RuHF2⁺ formation from gaseous RuHF3⁺ by neutral loss of F by ωB97M-V//ωB97X-D3(BJ) (remark: not checked against measurements) → dissociation energy at 0 K 3.14 eV